Computed values

When monoclinic Ti2Pt2SnGe in No. 6 is calculated with DFT (r2SCAN), the electron mass (at 7° from [101]) is 0.72 m_e and the electron mass (across that direction) is 0.81 m_e.

We ran r2SCAN+rVV10 on C6H10Cl2N4 in P21/c and found that its electron mass (along b) is 0.80 m_e and its electron mass (at 2° from a) is 2.7 m_e.

When rhombohedral MoO3 in No. 161 is calculated with DFT (r2SCAN), the electron mass (in the ab plane) is 1.7 m_e and the electron mass (along c) is 1.4 m_e.

We ran r2SCAN+rVV10 on monoclinic AgSb2 in No. 14 and found that its electron mass (at 19° from [101]) is 0.17 m_e, its electron mass (along b) is 0.21 m_e and its electron mass (along [10−1]) is 0.21 m_e.